Simulation summary

We ran r2SCAN meta-GGA on MgRh on top of 6H-SiC(0001) and found that its interface energy is 1.16 J/m^2. We ran r2SCAN meta-GGA on IrGe on top of InAlAs₂(001) and found that its interface energy is 0.95 J/m^2. We ran r2SCAN meta-GGA on Hf on top of CdSe(101̄0) and found that its interface energy is -0.70 J/m^2. We ran r2SCAN meta-GGA on NiAs on top of ZnO(101̄0) and found that its interface energy is 1.25 J/m^2. We ran r2SCAN meta-GGA on GdSi on Si(001), with segregated As and found that its interface energy is 0.65 J/m^2. We ran r2SCAN meta-GGA on ErAs on InGaP2(110) and found that its interface energy is -0.23 J/m^2. We ran r2SCAN meta-GGA on V on H-terminated diamond(001) and found that its interface energy is 2.73 J/m^2. We ran r2SCAN meta-GGA on VPt on top of 6H-SiC(0001̄) and found that its interface energy is 1.30 J/m^2.